Calculated properties

At the DFT (PBEsol) level, CeNiO3 in R-3c (remark: not the ground state; doubtful; without LO-TO splitting) shows a highest zone-center phonon of 567 cm⁻¹. According to DFT (PBEsol), CaAl3Ge in Cm (on the lattice of CaGa3Ge) has a phonon-limited resistivity at 300 K of 24 μΩ cm. At the MS-PBEl level, TiTaCr4 in F-43m shows a density of states within about 0.2 eV of the Fermi level of 0.583 states/eV per atom. According to OFR2, Y3TaN4 in Cmmm has a volume of 13 Å³ per atom. At the DFT (PBEsol) level, SrAu4Sb in F-43m shows a bulk modulus of 106 GPa. At the SevenNet-l3i5 (machine-learned potential) level, inverse Heusler Mn2RuSn in F-43m (-1% biaxial strain in the (111) plane) (remark: without LO-TO splitting) shows a highest zone-center phonon of 216 cm⁻¹. According to DFT (r2SCAN), Li2HgCl3I in P1 has a calculated smallest direct gap of 2.832 eV. According to DFT (PBEsol), CaZn2In in Fm-3m has a lowest optical phonon at the zone centre (negative if imaginary) of 114.0 cm⁻¹, an electron-phonon coupling constant λ of 0.365 and an electrons' mean free path at 300 K of 13.16 nm.